We ran OFR2 on Bi3S4 [R-3m] (+1.6% biaxial strain parallel to (0001)) and found that its density of electronic states g(E) within roughly 0.2 eV on either side of the Fermi level is 0.337 states/eV per atom.
When Co3CuAl4 [P4/mmm] (-1.2% strain applied along the [100] axis) is calculated with DFT (PBEsol), the density of electronic states g(E) within roughly 0.2 eV on either side of the Fermi level is 0.385 states/eV per atom, the strain energy is 1.201 meV per atom and the applied uniaxial stress (σ > 0 for tension) is -2.680 GPa.
When InBi [P-6m2] (uniaxial [0001] strain of +2%, laterally clamped) is calculated with WC (remark: doubtful: the k-mesh, or the interpolation on it, may be too coarse), the density of electronic states g(E) within roughly 0.2 eV on either side of the Fermi level is 0.545 states/eV per atom.
When D03-ordered Fe3Al (-2% biaxial strain parallel to (111)) is calculated with DFT (PBEsol), the density of electronic states g(E) within roughly 0.2 eV on either side of the Fermi level is 0.931 states/eV per atom, the average electron speed at the Fermi level is 2.202 10⁵ m/s, the near-EF spin polarization is -19.43 %, the largest atomic spin magnetic moment is 2.233 Bohr magnetons, the E_MCA (positive: easy axis, negative: easy plane) is 0.028 meV per atom and the MCA energy density (+ easy axis, − easy plane) is 0.403 MJ/m³. In the lab, unstrained Fe3Al (DO3, Fm-3m) shows an ordered moment of 2.18 μB (for Fe, 300 K, Fe_II site, spin moment, corrected to perfect atomic order). In the lab, unstrained Fe3Al (Fe3Al-type ordered, Fm-3m) shows a magnetic anisotropy constant of -0.019 MJ/m³ (80 K, K1, annealed, ordered).
We ran DFT-LDA on Ni3AgIn4 [Im-3m] (shear strain of +2.25% between the [001] and [110] directions) and found that its density of electronic states g(E) within roughly 0.2 eV on either side of the Fermi level is 0.390 states/eV per atom.
We ran BLYP on Cs4PtO4 [C2/m] (-1.5% biaxial strain in the (001) plane) and found that its density of electronic states g(E) within roughly 0.2 eV on either side of the Fermi level is 1.283 states/eV per atom.
We ran DFT-LDA on UCo2Ge2 [I4/mmm] (+1.6% biaxial strain parallel to (001)) and found that its density of electronic states g(E) within roughly 0.2 eV on either side of the Fermi level is 1.789 states/eV per atom, its near-EF spin polarization is 57.99 %, its largest atomic spin magnetic moment is 1.121 Bohr magnetons, its strain energy is 3.252 meV per atom and its direction-averaged in-plane stress σip (positive for tension) is 2.808 GPa.
We ran r2SCAN meta-GGA on PdGaSn [R3m] and found that its density of electronic states g(E) within roughly 0.2 eV on either side of the Fermi level is 0.386 states/eV per atom and its average electron speed at the Fermi level is 7.823 10⁵ m/s.
We ran HSE06 hybrid DFT on TiMoTaC3 [P3m1] (at a pressure of 4 GPa) and found that its density of electronic states g(E) within roughly 0.2 eV on either side of the Fermi level is 0.251 states/eV per atom.
We ran HSE06 hybrid DFT on Dy4SiSe3 [I4/mmm] and found that its density of electronic states g(E) within roughly 0.2 eV on either side of the Fermi level is 0.934 states/eV per atom, its near-EF spin polarization is -83.28 % and its largest atomic spin magnetic moment is 5.027 Bohr magnetons.
When Hf2CrRh [P4/mmm] (in the Ti2CrRh lattice) is calculated with r2SCAN+SOC, the density of electronic states g(E) within roughly 0.2 eV on either side of the Fermi level is 0.703 states/eV per atom.
When FeO [P63/mmc] is calculated with DFT (PBEsol), the density of electronic states g(E) within roughly 0.2 eV on either side of the Fermi level is 0.514 states/eV per atom, the average electron speed at the Fermi level is 2.171 10⁵ m/s and the near-EF spin polarization is -95.18 %.
When BaCaN4 [C2] (shear strain of +4.5% between the [001] and [010] directions) is calculated with DFT (PBEsol), the density of electronic states g(E) within roughly 0.2 eV on either side of the Fermi level is 0.433 states/eV per atom, the strain energy is 3.587 meV per atom and the σ_shear is 1.663 GPa.
We ran DFT-LDA on V3Mo2Cr4 [P-3m1] (shear strain of +1.5% between the [1-100] and [11-20] directions) and found that its density of electronic states g(E) within roughly 0.2 eV on either side of the Fermi level is 0.580 states/eV per atom.
When Mo2RhAg5 [Amm2] is calculated with r2SCAN meta-GGA, the density of electronic states g(E) within roughly 0.2 eV on either side of the Fermi level is 0.923 states/eV per atom.
When Cr3Ir7 [C2/m] is calculated with DFT (PBEsol), the density of electronic states g(E) within roughly 0.2 eV on either side of the Fermi level is 0.913 states/eV per atom, the near-EF spin polarization is 18.87 % and the largest atomic spin magnetic moment is 1.566 Bohr magnetons.
When MoTiGaC [P-3m1] is calculated with DFT-LDA, the density of electronic states g(E) within roughly 0.2 eV on either side of the Fermi level is 0.302 states/eV per atom.
We ran r2SCAN meta-GGA on Mn3Co3Ni2 [Immm] and found that its density of electronic states g(E) within roughly 0.2 eV on either side of the Fermi level is 1.048 states/eV per atom, its near-EF spin polarization is 9.18 % and its largest atomic spin magnetic moment is 3.161 Bohr magnetons.
When phi-AgIn2 [I4/mcm] is calculated with r2SCAN+SOC, the density of electronic states g(E) within roughly 0.2 eV on either side of the Fermi level is 0.379 states/eV per atom.
We ran N12 on Zr4MoCN4 [Imm2] and found that its density of electronic states g(E) within roughly 0.2 eV on either side of the Fermi level is 0.384 states/eV per atom.
We ran LDA (VWN)+SOC on an atomically thin sheet of ZrSnSe4 (under an in-plane biaxial strain of +0.5%) and found that its density of electronic states g(E) within roughly 0.2 eV on either side of the Fermi level is 0.241 states/eV per atom.
We ran DFT-LDA on InGaSe3 [P63/mmc] (in the InGaS3 lattice) and found that its density of electronic states g(E) within roughly 0.2 eV on either side of the Fermi level is 0.047 states/eV per atom.
We ran DFT (PBEsol) on ZrPd2Cu [I4/mmm] (-1.5% biaxial strain in the (110) plane) and found that its density of electronic states g(E) within roughly 0.2 eV on either side of the Fermi level is 0.383 states/eV per atom, its average electron speed at the Fermi level is 5.234 10⁵ m/s, its strain energy is 7.700 meV per atom and its direction-averaged in-plane stress σip (positive for tension) is -5.391 GPa.
We ran HSE06 hybrid DFT on V5Cu [P4/mmm] (in the Nb5Cu lattice) and found that its density of electronic states g(E) within roughly 0.2 eV on either side of the Fermi level is 1.005 states/eV per atom.